B1 HNa, under uniaxial strain of -2.4% in the [001] direction | DFT-PBEsol | calculated bandgap: 3.61 eV